According to PET-MAD-S 1.6 (machine-learned potential), trigonal InPd6La2 (No. 164) (remark: without LO-TO splitting) has a top optical phonon of 219 cm⁻¹.

According to PBEsol, monoclinic Mn2ScYCSi2 (No. 8) (remark: without LO-TO splitting) has a top optical phonon of 793 cm⁻¹.

According to PET-OMAD-S (machine-learned potential), SrAg2GaSn (Imm2) (remark: without LO-TO splitting) has a top optical phonon of 199 cm⁻¹.

According to PET-OMAD-S (machine-learned potential), trigonal HgSnS2 (No. 164) (remark: without LO-TO splitting) has a top optical phonon of 337 cm⁻¹.

According to PET-OMat-S (machine-learned potential), cubic CoRuMnV (No. 216) (remark: without LO-TO splitting) has a top optical phonon of 239 cm⁻¹.

According to EAM (force field), rhombohedral Cu4Ag2Pt (No. 160) (remark: without LO-TO splitting) has a top optical phonon of 253 cm⁻¹.

At the MACE-MPA-0 (machine-learned potential) level, hexagonal ordered LaAs0.5Sb0.5 (No. 194) (remark: without LO-TO splitting) shows a top optical phonon of 145 cm⁻¹.

At the PET-OMat-S (machine-learned potential) level, orthorhombic PdV4 (No. 69) (remark: without LO-TO splitting) shows a top optical phonon of 261 cm⁻¹.

According to PET-MAD-S 1.6+D3(BJ) (machine-learned potential), ZrSe2I2 (C2/m) (remark: without LO-TO splitting) has a top optical phonon of 317 cm⁻¹.

At the PET-OMAD-S (machine-learned potential) level, trigonal Al3GaN2P2 (No. 156) (remark: without LO-TO splitting) shows a top optical phonon of 690 cm⁻¹.

At the PET-OMAD-S (machine-learned potential) level, hexagonal Zn2Ca2SiGe (No. 187) (remark: without LO-TO splitting) shows a top optical phonon of 313 cm⁻¹.

At the PBEsol level, tetragonal ordered Zr0.8Ti0.2N (No. 87) (remark: without LO-TO splitting) shows a top optical phonon of 544 cm⁻¹.

At the PET-OMAD-S (machine-learned potential) level, monoclinic Sc6SiSe3S2 (No. 12) (remark: without LO-TO splitting) shows a top optical phonon of 384 cm⁻¹.

At the MACE-MPA-0 (machine-learned potential) level, triclinic SrCl4 (No. 2) (remark: without LO-TO splitting) shows a top optical phonon of 387 cm⁻¹.

According to PET-MAD-S 1.6 (machine-learned potential), tetragonal Zn8Rh (No. 139) (remark: doubtful: it relaxed to a cell whose proportions differ from the given one's by over 8%; without LO-TO splitting) has a top optical phonon of 188 cm⁻¹.

According to rVV10, monoclinic Ta2Te3 (No. 11) (remark: without LO-TO splitting) has a top optical phonon of 210 cm⁻¹.